{"compound": "BaNa2Mg intermetallic", "space_group": "Fm-3m, No. 225", "method": "rev-vdW-DF2", "density of electronic states g(E) within roughly 0.2 eV on either side of the Fermi level [states/eV per atom]": 0.842, "average band velocity magnitude at E_F [10⁵ m/s]": 4.169}
{"compound": "Cr2Pt3", "space_group": "I4/mmm", "system": "on the lattice of V2Pt3", "method": "LDA", "remark": "doubtful", "magnetization M [μB per atom]": 0.00}